Computed values

PBEsol on r2SCAN geometries predicts that Mg diffusion by exchange with a vacancy in hexagonal molybdenum monocarbide (P-6m2, No. 187) (substituting for Mo, as a complex with a vacant Mo site) (remark: not checked against measurements; activation energies built on it missed their lab check) has an Em in the (001) plane of 3.04 eV, an upper bound on the 3D migration barrier of 3.47 eV and a highest transition-state energy among the impurity hops, referenced to the ground-state impurity–vacancy complex of 1.19 eV.
GGA-PBEsol gives diffusion of the substitutional Co–Ru-vacancy pair along the Σ3 (111)[1-10] STGB of CsCl-type RuAl (remark: not checked against measurements) an activation energy for migration along [1-10] of 2.45 eV, an activation energy for migration along [11-2] of 2.45 eV, a migration barrier along the easiest direction, referenced to bulk of 0.18 eV and a migration barrier in the easiest direction minus the bulk's, plus the segregation energy of -0.79 eV.